Simulation summary

We ran r²SCAN+rVV10 on a cubic nickel(100)/cubic ZrW₂(100) stack and found that its work of separation per unit area is 5.03 J/m^2, its shortest distance across the interface is 2.37 Å and its interfacial contact potential is 0.914 eV.
When ZrNb3C4 (Pm-3m) is calculated with r2SCAN meta-GGA, the G is 207 GPa and the Young's modulus E is 502 GPa.
When tetragonal indium(110) deposited on cubic lanthanum phosphide (100) is calculated with r²SCAN+rVV10 with HSE06 band edges (remark: this method failed a lab check: a barrier's change between two metals on one substrate), the n-type SBH is -0.423 eV and the p-type SBH is 0.497 eV.
When tetragonal germanium dioxide (101) on top of orthorhombic SrCaSn(001) is calculated with r²SCAN+rVV10 with HSE06 band edges, the valence band offset E_v(GeO₂) − E_v(SrCaSn) is -3.54 eV and the conduction band offset E_c(GeO₂) − E_c(SrCaSn) is -0.408 eV.